| Crystal | Space group | Case | Method | Remark | Result |
|---|---|---|---|---|---|
| Ga-Zn-O in the amorphous phase (Ga:Zn at. ratio 2:1) | - | Ga atom (bonded to 4 O; 3.49 Å from the defect) at an O vacancy holding one H (charge +1; as H on metal; the missing O was bonded to 3 Ga; nearest metals Ga at 1.8 Å, Ga at 1.9 Å, Ga at 2.8 Å, Ga at 3.5 Å and Ga at 3.7 Å) | LAK on r2SCAN geometries | such values missed their lab check; a learned potential made the glass; includes a lasting rearrangement of the glass | C_Q (e²qQ/h) of ⁷¹Ga -23.4 MHz |
| aqueous cleavage of the Si-O bond of Si(OH)3-OAs(OH)2 (a cluster model of arsenic-doped oxide) by HF with HCl | - | microsolvated by 3 additional H2O, c(preassociated etchant) = 1 mol/L, associative path | ωB97M-V/SMD//B3LYP-D4 | this method missed its lab check | Gibbs free energy of the reactant complex relative to the separated reactants at 25 °C 9.2 kJ mol⁻¹; Gibbs free energy of the first transition state (Si-F bond formation and H transfer) relative to the separated reactants at 25 °C 42.8 kJ mol⁻¹; ΔG of the first intermediate (adduct) vs. separated reactants at 25 °C 13.0 kJ mol⁻¹; Gibbs energy ΔG of the 2nd intermediate (addition complex) relative to the infinitely separated reactants at 25 °C 29.2 kJ mol⁻¹; Gibbs energy of the third reaction intermediate (adduct) minus the summed Gibbs energies of the individual reactants at 25 °C 10.8 kJ mol⁻¹; G_rel of the 4th TS (Si–O bond-breaking step, 25 °C, separated reactants as reference) 23.0 kJ mol⁻¹ |
| cubic scandium oxide | - | substitutional Co impurity at the Sc site, at the 8a Wyckoff position with 6 O nearest neighbours, average distance 2.12 Å | r2SCAN with HSE06 band edges | less sure for a partly filled d or f shell; the host's gap may be too narrow; this method missed its lab check | (+2/+1) thermodynamic transition level above the valence band edge 0.62 eV; (+2/+1) thermodynamic transition level below the conduction band edge 5.07 eV; (+1/0) thermodynamic transition level above the valence band edge 1.56 eV; (+1/0) thermodynamic transition level below the conduction band edge 4.13 eV; (0/-1) thermodynamic transition level above the valence band edge 2.63 eV; (0/-1) thermodynamic transition level below the conduction band edge 3.06 eV |
| adsorbate-free W(110) | - | N atom (bonded to H, C and N, and to W of the surface) of intact adsorbed benzotriazole, adsorption density 0.88 nm⁻² | RPBE ΔSCF on r2SCAN+rVV10 geometries | not checked against measurements | core-level N 1s binding-energy shift (relative to N bonded to H, C and N in gaseous benzotriazole, after adding the adsorbate-free surface's work function) -1.56 eV |
| Si-substituted InN (P63mc, In-site dopant fraction 6.25%, dopant concentration 2.0×10²¹ cm⁻³) | - | neutral dopants arranged periodically, fixed undoped r2SCAN cell, without spin-orbit interaction | TASK on r2SCAN geometries | not checked against measurements | ΔE_VBM (doped minus undoped, host cores aligned) -0.039 eV; VBM spectral weight 77 %; atom-projected weight of Si at the valence band edge EV 0.2 %; doping-induced conduction band edge shift (aligned at the host cores) -0.190 eV; unfolded spectral weight of the conduction band minimum 95 %; Si character of the CBM 3.1 % |
| m-hafnium oxide | - | substitutional Ta impurity at the Hf site paired with a substitutional Lu impurity at the Hf site, charge +1, spin 1/2, about C1 symmetry, nucleus: O with 3 Hf at 2.06 to 2.16 Å, 2.65 Å from the atom with the most spin | r2SCAN on HSE06 geometries | in a test radical the isotropic part was over 25% off the all-electron value | ¹⁷O Fermi contact term -15.4 MHz; electron–nuclear dipolar coupling constant T for ¹⁷O (A∥ = A_iso + 2T) -14.8 MHz |
| zincblende gallium arsenide | F4̄3m | substitutional Ag impurity at the Ga site, charge -1, spin 1/2, about C1 symmetry, nucleus: Ag with 4 As at 2.51 to 2.55 Å, part of the defect, 2.55 Å from the atom with the most spin | hybrid DFT (HSE06) | transition-metal guests' couplings missed their lab check; sensitive to the k-mesh; the orbital term is left out, and may be large | silver-107 anisotropic hyperfine interaction parameter b (with A∥ = a + 2b) -11.7 MHz |
| surface reaction HCOOH(ad) → CHOH(ad) + O(ad) on ethylbenzene-modified Mo(321) (1.2 molecules nm⁻²) | - | 1.67 nm² cell, PhEt: ethylbenzene | harmonic transition-state theory on r2SCAN+rVV10//rev-vdW-DF2 | the same calculation in rev-vdW-DF2 missed its lab check on clean surfaces' barriers; any barrier to entering the layer is left out | log10 γ (reaction probability per gas-phase collision with the surface, no blocking by the layer, 300 °C) 0.0 |